[DFT-HSE06] monoclinic silicon(IV) oxide [#15], (010) in-plane biaxial strain of +1.6%: computed band-gap energy = 7.21 eV [experiment: unstrained SiO2 (phase not stated): band gap 8.8 eV]
[DFT (LDA)] β-zinc metaphosphate, [100] axis strained uniaxially by +2%: computed band-gap energy = 4.75 eV
[PBE0@PBE] hexagonal ordered W0.25Mo0.75Te2 [#187]: computed band-gap energy = 1.73 eV
[DFT-PBEsol] monoclinic CoNi4Si10 [#12]: computed band-gap energy = 0.00 eV